Simulation summary

Task: estimate the rVV10 result for a sheet of Pd3V2S8 (P-3m1) (3 layers).
Answer: cleaving energy 0.5 J m-2

Q: What does DFT-r2SCAN give for MoZr2Ti2C5 (R3m)?
A: The cell parameter a is 3.172 Å and the c-axis lattice parameter is 38.88 Å.

Q: What does DFT-HSE06 give for the (1 1 0) surface plane of TlBeCl3 (C2/m) (6.8 Å thick layer)?
A: The calculated direct gap Eg,dir is 5.578 eV.

Q: What does DFT-r2SCAN give for a (001) film of ZrMnGe (about 14 Å thick (on the ordered crystal's own axes), with Ta for the outermost Zr) (remark: doubtful)?
A: The work function φ is 3.7 eV.

Task: estimate the DFT-PBEsol result for MgNi2SbO6 (R3).
Answer: mean density of states in a window of roughly ±0.4 eV centred on EF 0.266 states/eV per atom, spin polarization near the Fermi level 54.60 % and largest local spin magnetic moment μ_spin 1.202 Bohr magnetons

Q: What does DFT-PBEsol give for the (1 0 0) surface plane of Fe4ZrSi2 (P4_2/mnm) (6.8 Å thick layer)?
A: The work function φ is 4.7 eV.

Q: What does DFT-PBEsol give for a neutral Ni vacancy defect (site 1 of 3) in Ni8PdPt6 (C2/m) (30 atoms per supercell, pure elements as reference)?
A: The defect formation enthalpy ΔHf is 1.4 eV.

Q: What does rev-vdW-DF2 give for AsSeCl (P3m1) (remark: without LO-TO splitting)?
A: The maximum zone-center phonon frequency (no LO-TO splitting) is 272 cm-1.

Q: What does r2SCAN+rVV10 give for I incorporated on the Se sublattice (site 1 of 3) in Zn5Be2S4Se3 (R3m) (1 of 9 replaced) (remark: doubtful: it includes the strain energy of another functional's geometry)?
A: The ΔE_sub is 2.8 eV.

Q: What does DFT-HSE06 give for Mo4GaSe8 (F-43m)?
A: The largest local spin magnetic moment μ_spin is 0.249 Bohr magnetons.

Task: estimate the rev-vdW-DF2 result for W3Se5S (Cm).
Answer: average volume per atom 20 Å^3/atom

Task: estimate the DFT-r2SCAN result for a neutral Ti-on-Hf antisite in Ti3HfC2 (P6_3/mmc) (48 atoms per supercell, pure elements as reference).
Answer: defect formation enthalpy ΔHf 0.0 eV

Q: What does DFT-r2SCAN give for Te incorporated on the S sublattice (next to 3 Co and 1 S) in CuCo3S8 (R-3) (1 of 16 replaced)?
A: The mean density of states in a window of roughly ±0.4 eV centred on EF is 0.547 states/eV per atom.

Q: What does DFT-r2SCAN give for Ge incorporated on the Ga sublattice (site 2 of 2) in langasite-type SnGa5La3O14 (1 of 10 replaced)?
A: The cell parameter a is 8.310 Å, the c-axis lattice parameter is 5.174 Å, the mean distance between the dopant and its 4 nearest neighbours is 1.777 Å and the change in cell volume per atom is 0.685 %.

Task: estimate the DFT-HSE06 result for a slab cut parallel to the (10-10) plane of Pt2Ir (parent-cubic {211} orientation, with a thickness of about 12 Å).
Answer: mean density of states in a window of roughly ±0.2 eV centred on EF 0.931 states/eV per atom

Task: estimate the DFT-PBEsol result for Ag3RhLa4 (Pmm2).
Answer: average volume per atom 26 Å^3/atom

Q: What does vdW-DF-cx give for the (1 0 0) surface plane of In2Pd (Fddd) (8.2 Å thick layer)?
A: The calculated band gap Eg is 0.0 eV.

Q: What does DFT (LDA) give for the (11-20) surface plane of NiRhTi2Sb2 (R3m) (6.3 Å thick layer)?
A: The work function φ is 4.2 eV.

Task: estimate the DFT-HSE06 result for VTiO4 (P2_12_12_1).
Answer: net magnetic moment μ 0.2 Bohr magnetons per atom

Q: What does DFT-HSE06 give for the (0 1 0) surface plane of Sn4AgAuNi2 (C2/m) (8.2 Å thick layer) (remark: doubtful: it includes the strain energy of another functional's geometry)?
A: The surface energy γ is 1.0 J m-2.

Task: estimate the PET-MAD-S 1.6 (machine-learned potential) result for NbV7W6 (Pm).
Answer: G_Hill 63.26 GPa, Young's modulus E in the Hill approximation 170.8 GPa, maximum zone-centre vibrational frequency of the computational cell 276.4 cm-1, alloy formation enthalpy from the R-3m parent compounds V4W3 and Nb4W3 11.12 meV/atom, Hill-averaged Poisson ratio 0.350 and longitudinal sound speed in the polycrystalline material 4.707 km/s

Q: What does DFT-r2SCAN give for CuAg3 (P-6m2) (remark: doubtful: the k-mesh, or the interpolation on it, may be too coarse)?
A: The cell parameter a is 2.831 Å and the c-axis lattice parameter is 9.199 Å.

Task: estimate the r2SCAN+rVV10 result for an isolated sheet of MgGe2I6 (C2/m) (2 layers thick).
Answer: VBM depth below vacuum 5.9 eV

Q: What does PET-OMat-S (machine-learned potential) give for Cd incorporated on the Cu sublattice in CuBC4N4 (copper(I) tetracyanoborate) (P-43m) (1 of 4 replaced)?
A: The ΔE_sub is -0.2 eV.

Task: estimate the HISS result for the (11-20) surface plane of Zn3CdTe4 (R3m) (10.9 Å thick layer).
Answer: calculated direct gap Eg,dir 2.716 eV

Q: What does DFT-r2SCAN give for Rh6BaGe4 (P-6m2)?
A: The cell parameter a is 7.247 Å and the c-axis lattice parameter is 3.896 Å.

Task: estimate the DFT-r2SCAN result for the (1 1 0) surface plane of Ir5MoTi4 (P4/mmm) (6.1 Å thick layer).
Answer: calculated band gap Eg 0.0 eV

Q: What does DFT-r2SCAN give for Bi incorporated on the Te sublattice (site 2 of 3) in Zn4STe3 (P3m1) (1 of 12 replaced) (remark: doubtful: the moment doesn't fit the electron count, so bands are partly filled on this k-mesh)?
A: The calculated largest energy gap near the Fermi level is 0.313 eV and the calculated energy gap between occupied and unoccupied states is 0.000 eV.

Task: estimate the DFT-PBEsol result for Zn2Au2Pt3Pd (I4mm).
Answer: mean density of states in a window of roughly ±0.4 eV centred on EF 0.409 states/eV per atom and alloy formation enthalpy from the P4/mmm parent compounds Pd2AuZn and Pt2AuZn -0.913 meV/atom

Task: estimate the MS-PBEl result for Au incorporated on the Ag sublattice in In2AgSc3 (P-3m1) (1 of 6 replaced).
Answer: mean density of states in a window of roughly ±0.4 eV centred on EF 0.736 states/eV per atom

Task: estimate the optB88-vdW result for the (100) surface of Ca2IrPdZn (Imm2) (6.2 Å film) (remark: doubtful).
Answer: mean density of states in a window of roughly ±0.2 eV centred on EF 0.602 states/eV per atom

Q: What does DFT-PBEsol give for a neutral Al vacancy defect in AlGa2InAs4 (Pm) (32-atom host supercell)?
A: The calculated energy gap between occupied and unoccupied states is 0.000 eV.